Calculated properties

Calculations on Ni5CuBi2 (Amm2) with PBEsol yield a near-Fermi-level density of states (DOS, window half-width ≈ 0.2 eV) of 1.024 states/eV per atom.